compound & space group & method & remark & relative permittivity ε_r (electronic contribution, averaged over directions) & static refractive index n(0) averaged over directions \\
\hline
zinc metavanadate & C2 & HLE16 & - & 4.162 & 2.040 \\
InOF & P21/c & PBEsol & doubtful & 3.985 & 1.996 \\
InGa3AlN5 & R3m & PBEsol & doubtful & 6.404 & 2.531 \\
NaLa2TaS6 & P2_1/c & PBEsol & doubtful & 9.017 & 3.003 \\